Calculations on an isolated V adatom on Rh(110) with PBEsol (remark: the adatom is metastable, as it's lower once it enters or rearranges the surface; functionals disagree on its spin) yield a distance to the nearest Rh atom (at its lowest site) of 2.33 Å, a height above the clean surface's outermost atom (at its lowest site) of 1.05 Å, a Bader charge (at its lowest site) of 0.96 e and a magnitude of its Hirshfeld spin moment (at its lowest site) of 0.00 μB.